Computed values

Formula & Symmetry & Theory & Remark & Lowest optical-branch frequency at the BZ center (negative for an imaginary mode) [cm^-1] \\
\hline
V5Au & No. 65 & PBEsol & - & 116.0 \\
Cd2Zn3S3Se2 & No. 44 & PBEsol & - & 42.55 \\
V5Sn & Cmmm & PBEsol & - & 126.2 \\
PdAgF4 & C2/m & PBEsol & - & 42.35 \\
Co2Pt4CuAl & Cm & PBEsol & - & 55.71 \\
CaMgPt2Al & I-4m2 & PBEsol & - & 94.29 \\
PtNb2Te6 & No. 12 & rVV10 & - & 38.79 \\
CsAsH & No. 12 & PBEsol & - & 48.48 \\
GaAl4PAs4 & No. 44 & PBEsol & - & 73.37 \\
Pd6Ga8Al & No. 148 & MACE-MPA-0 (machine-learned potential) & - & 50.89 \\
CuMnBiSe3 & P21/m & PBEsol & not the ground state & 24.18 \\
Ni2AgCu5 & No. 25 & PBEsol & - & 64.69 \\
BaMg2AuZn & No. 107 & PET-OMat-S (machine-learned potential) & - & 68.52 \\
CdGePAs & No. 9 & PBEsol & - & 49.53 \\
Ca3Mg4 & No. 176 & PET-OMat-S (machine-learned potential) & - & 77.29 \\
K2HF & No. 166 & PBEsol & - & 96.84 \\
Sn2Ge3C & No. 44 & LDA & - & 47.93 \\
CrRh2 & No. 63 & MACE-MPA-0 (machine-learned potential) & - & 81.90 \\
RhCo4Pt3 & No. 12 & PBEsol & - & 66.57 \\
CoPt & No. 129 & PBEsol & - & 90.56 \\
HfZrAg & P4/mmm & PBEsol & - & 65.22 \\
Cd3ZnS3Se & No. 8 & PBEsol & - & 39.83 \\
Ta4GeSi & No. 124 & PET-OMat-S (machine-learned potential) & - & 97.37 \\
Mg2PdBi & No. 123 & PET-OMat-S (machine-learned potential) & doubtful: it relaxed to a cell whose proportions differ from the given one's by over 8% & 17.26 \\